Simulation summary

Compound, Space group, Theory, Hole mass (harmonic mean over directions) [m_e], Energy of mixing from ZnIn2Se4 and ZnAl2Se4 in the I-4 structure [meV/atom]
Al1 In1 Se4 Zn1, I-4, DFT (LDA), 0.283, 0.681